According to r²SCAN+rVV10, an N atom (in a molecule with no bond to the surface; bonded to 2 N; accepting an H bond from O) of intact adsorbed benzotriazole on α-cristobalite SiO2(101) with 2.4 OSiMe3 and 2.4 OH per nm² (coverage 0.61 per nm²) (remark: one of several forms of this termination) has a shortest bond length N-N of 1.29 Å, a longest bond length N-N of 1.35 Å, a hydrogen-bond length from H to its acceptor (accepted from O) of 1.75 Å and a height above the adsorbate-free surface's top heavy atom of -1.2 Å.